First-principles data

compound & symmetry & case & method & minimum optical phonon frequency ω$_{min}$ at the Γ point (imaginary modes negative) [cm⁻¹] \\
\hline
MgGaTlSe2Te2 & C2 & +4.5% shear strain between [001] and [010] & PET-MAD-S 1.6 (machine-learned potential) & 54.48 \\